Calculated properties

At the PBEsol level, Hf2CN in #194 shows a room-temperature resistivity of 35.2 micro-ohm cm. According to PBEsol, CaPt3P in #107 has a room-temperature resistivity of 43.9 micro-ohm cm. At the r²SCAN level, Ti2NbIr in #131 shows a room-temperature resistivity of 76.6 micro-ohm cm. At the r²SCAN level, ZrRu2Sb in #123 shows a room-temperature resistivity of 58.5 micro-ohm cm.